{"compound": "orthorhombic Au5Cs7O2", "space_group": "Immm", "method": "r²SCAN", "electron effective mass m* [m₀]": 0.44}